Computed values

cesium lead bromide [I4/mcm]
functional: r2SCAN
remark: doubtful: it includes the strain energy of another functional's geometry
ΔE relative to Pm-3m: -9.29 meV atom⁻¹

TaIr3 [I4/mmm]
functional: RPA@r²SCAN
ΔE relative to Pm-3m: 68.36 meV atom⁻¹